MoRb₄S₄ in No. 215, [110], [001] shear strain component = +2.4% / PBEsol (remark: doubtful: the gap is so narrow that the bands may be inverted) / electron effective mass: 0.93 mₑ
GeSe₂ in No. 92 / vdW-DF3-opt1 / V/N: 26.0 Å3/atom
C5H9NO6S in P-1, +3% uniaxial strain along [001] / LDA / electron effective mass: 6.06 mₑ
La6CoSn2 in P-62m, +1.5% biaxial strain in the (0001) plane / PET-OMat-S (machine-learned potential) / V/N: 30.9 Å3/atom